An In atom (bonded to 4 O; to 5 O without the defect; 2.42 Å from the defect) at an O vacancy (charge 0; the missing O was bonded to 1 In, 2 Ga and 1 Zn; nearest metals Ga at 1.7 Å, Zn at 1.8 Å, In at 2.4 Å, Ga at 2.5 Å and Ga at 3.4 Å) in amorphous InGaZnO4 of low density (5.53 g/cm³) was studied in LAK on r2SCAN geometries (remark: such values missed their lab check, which had only other elements; a learned potential made the glass), where its ¹¹⁵In nuclear quadrupole coupling constant (C_Q) equals -168 MHz.